Computed values

DFT-HSE06 run on wurtzite zinc sulfide [#186], point defect S_{Zn} finished: (1-/2-) level relative to the valence band maximum = 2.23 eV, (1-/2-) level's depth below the conduction band minimum = 1.20 eV
r2SCAN with HSE06 band edges run on MgSb2O4 [P42/mbc], interstitial H finished: (1+/1-) level relative to the valence band maximum = 2.69 eV, (1+/1-) level's depth below the conduction band minimum = 0.73 eV
r2SCAN+rVV10 with HSE06 band edges run on AlInSb2 [#122], point defect Mg_{Al} finished: (0/1-) level relative to the valence band maximum = 0.03 eV, (0/1-) level's depth below the conduction band minimum = 1.30 eV
DFT-HSE06 run on CdMg4S5 [#119], point defect Cd_{S}, 4f position, fractional coordinates 0, 0.5, 0.05 finished: (3+/2+) level relative to the valence band maximum = 0.25 eV, (3+/2+) level's depth below the conduction band minimum = 3.49 eV, (2+/1+) level relative to the valence band maximum = 2.25 eV, (2+/1+) level's depth below the conduction band minimum = 1.49 eV, (1+/0) level relative to the valence band maximum = 2.51 eV, (1+/0) level's depth below the conduction band minimum = 1.23 eV